First-principles data

We ran PBEsol+U on CuInSeS (space group Cc) (remark: doubtful: it includes the strain energy of another functional's geometry) and found that its formation energy referenced to the I-42d phases of CuInSe<sub>2</sub> and CuInS<sub>2</sub> is 2.210 meV per atom.